Calculated properties

Mg4ScZn5 [P4/mmm] was studied in HISS (remark: doubtful), where its density of states within about 0.2 eV of the Fermi level equals 0.284 states/eV per atom.
LaYPS [R3m] was studied in MS-B86bl, where its density of states within about 0.2 eV of the Fermi level equals 0.335 states/eV per atom and its mean Fermi velocity equals 7.038 10⁵ m/s.